Calculated properties

the thallium praseodymium thulium selenide Tl3PrTm2Se6 in C2/m was studied in r²SCAN+rVV10 shifted to the HSE06 gap, where its refractive index n along [010] at λ = 589 nm equals 2.97, its real part of the refractive index for E ∥ a at 589 nm equals 2.97 and its refractive index n for 589 nm light polarised normal to (001) equals 3.07. Within r²SCAN+rVV10, C8H12Cl2N2O2 in P-1 is found to have a Bader partial charge averaged over C sites of 0.57 e, a Bader partial charge averaged over H sites of 0.09 e, a Bader partial charge averaged over O sites of -1.24 e, a Bader partial charge averaged over N sites of -1.28 e and a Bader partial charge averaged over Cl sites of -0.28 e.